DFT results

2H-WTe2 (space group P63/mmc), sheet, 1 layer | HSE06@PBE | electron affinity 3.17 eV
NbSnS$_2$Se$_2$ (space group Pm, No. 6) | PBE+D3(BJ) | heat of formation -0.66 eV/atom
SnGeSi2O8 (space group Immm) | PBEsol | hole effective mass (harmonic mean over directions) 1.310 m_0 | mixing energy relative to GeSiO$_4$ and SnSiO$_4$ in the Cmmm structure 22.41 meV/atom
ordered Na$_{0.5}$Li$_{0.5}$Pt$_2$ (space group F-43m, No. 216), neutral Pt on the Li site, 24-atom simulation cell, with respect to the elemental phases | SCAN (remark: doubtful: it includes the strain energy of another functional's geometry) | defect formation enthalpy ΔH$_f$ 3.35 eV
rutile-type SiO$_2$, (100) surface, 10.6 Å thick | PBEsol | IP 8.57 eV; vs lab value: SiO2 (amorphous): ionisation energy 9.4 eV
ordered SnSe$_{0.25}$Te$_{0.75}$ (space group C2/m, No. 12) | PBEsol | cell parameter a 14.55 Å | lattice parameter b 4.391 Å | lattice parameter c 7.578 Å | β angle of the conventional unit cell 99.88 °
Ni$_4$As$_3$Bi (space group Imm2, No. 44), (100) surface, 5.5 Å thick | r2SCAN | D(E) averaged from about 0.2 eV below to about 0.2 eV above E$_F$ 0.435 states/eV per atom
Cd3Hg2Se5 (space group I-4m2), (100) surface, 6.5 Å film | PBEsol | electron affinity 4.43 eV